amorphous HfO2 with 6.7 OH per nm², reaction O-H* + HfCp(NMe2)3 → O-Hf(C5H5)(NMe2)2* + HNMe2 (HfCp(NMe2)3 = (cyclopentadienyl)tris(dimethylamido)hafnium) at a full inhibitor layer of 1,2,4-triazole (bound by triazole + OH* → C2H2N3* + H2O; 4.2 per nm²), less one molecule per cell,, 1.19 nm² cell by rev-vdW-DF2//r²SCAN+rVV10 (remark: not checked against measurements; a surface atom is drawn up, over an unknown barrier; one patch of a glass that a learned potential made) → energy of the adsorbed products relative to the separated reactants -0.96 eV, reaction energy from the separated reactants to the separated products -0.59 eV